amorphous InGaZnO4 (cooled at 3 K/ps), In atom (neighbours O at 2.00, 2.05 and 2.27 Å; H at 1.81 Å; nearest metal Zn at 3.25 Å; 1.81 Å from the defect) at an O vacancy holding two H (charge 0; as two H on metals; the missing O was bonded to 2 In and 1 Zn; nearest metals In at 2.0 Å, In at 2.1 Å, Zn at 2.2 Å, Ga at 2.9 Å and Zn at 3.3 Å) by HSE06 ΔSCF on r2SCAN geometries (remark: not checked against measurements; a learned potential made the glass) → In 3d binding energy relative to the average for indium in the defect-free film 0.51 eV
amorphous In-Ga-Zn-O (In:Ga:Zn = 4:2:3), In atom (with a share of the trapped electrons; neighbours O at 2.16, 2.18, 2.25 and 2.38 Å; nearest metal Zn at 2.70 Å; 5.1 Å from the defect) at interstitial H (charge -1; as a hydroxyl; nearest metals In at 2.4 Å, In at 2.5 Å, Ga at 2.9 Å, Ga at 2.9 Å and In at 3.1 Å) by HSE06 ΔSCF on r2SCAN geometries (remark: not checked against measurements; a learned potential made the glass; it may ionize in a larger cell; metals trap two of the electrons, and in HSE06 such forms are almost never as stable as charge +1; includes a lasting rearrangement of the glass; without the cell's charged background, about 0.2 eV higher per unit of positive charge) → In 3d binding energy relative to the average for indium in the defect-free film -0.94 eV
amorphous In-Ga-Zn-O (In:Ga:Zn = 10:1:1), In atom (with a share of the trapped electrons; neighbours O at 2.16, 2.19, 2.22, 2.25 and 2.43 Å; nearest metal In at 3.01 Å; 2.09 Å from the defect) at an O vacancy (charge 0; the missing O was bonded to 3 In; nearest metals In at 1.4 Å, In at 2.1 Å, In at 2.2 Å, In at 3.2 Å and In at 3.6 Å) by r2SCAN ΔSCF (remark: not checked against measurements; a learned potential made the glass) → In 3d binding energy relative to the average for indium in the defect-free film -0.07 eV
amorphous In-Ga-Zn oxide (In:Ga:Zn = 5:1:6), nearest metal to an H on metal at interstitial H (charge -1) by HSE06 ΔSCF on r2SCAN geometries (remark: not checked against measurements; a learned potential made the glass; without the cell's charged background, about 0.2 eV higher per unit of positive charge; some sites include a lasting rearrangement of the glass; most sites probably have a lower form) → mean shift in In 3d core-electron binding energy (ΔCEBE) across 6 sites where the atom is indium, measured from that element's average in the defect-free film -0.13 eV, lowest In 3d binding energy shift among 6 In sites with respect to the In average in the defect-free film -0.60 eV, highest indium 3d binding-energy shift among the 6 sites occupied by indium, with that element's mean in the defect-free film taken as zero 0.19 eV, mean shift in Zn 2p core-electron binding energy (ΔCEBE) across 9 sites where the atom is zinc, measured from that element's average in the defect-free film 0.06 eV, lowest Zn 2p binding energy shift among 9 Zn sites with respect to the Zn average in the defect-free film -0.18 eV, highest zinc 2p binding-energy shift among the 9 sites occupied by zinc, with that element's mean in the defect-free film taken as zero 0.21 eV